Computed values

When a defect pair of a native N interstitial and a native N interstitial in GaN (charge +1, spin 1/2, about C1 symmetry, nucleus: Ga with 4 N at 1.85 to 2.01 Å and 2 Ga at 2.72 to 2.73 Å, 1.85 Å from the atom with the most spin) is calculated with HSE (remark: the sign means little, as η is near 1), the e²qQ/h for ⁶⁹Ga is 54.4 MHz and the EFG asymmetry parameter η is 0.97.